DFT results

formula, symmetry, system, functional, result
HfTiZr2Se8, "C222, No. 21", -, GGA-PBE, ΔHf -1.1 eV/atom
HFeSe2, "Pnnm, No. 58", +4.5% biaxial strain in the (100) plane, r2SCAN+rVV10, electronic DOS in a window of about ±0.2 eV centered on the Fermi energy 0.161 states/eV per atom; spin polarization P close to the Fermi level 40.17 %; maximum site-projected spin moment 0.937 μ_B